{"compound": "gas-phase abstraction reaction of CoCl2 with SiH3 to give CoCl and SiH3Cl", "method": "ωB97X-D3(BJ)", "transition-state entropy at 298 K and 1 bar (relative to the separated reactants, triplet path) [J/(mol K)]": -144.1, "zero-point contribution to the transition-state enthalpy (relative to the separated reactants, triplet path) [kJ/mol]": 10.6}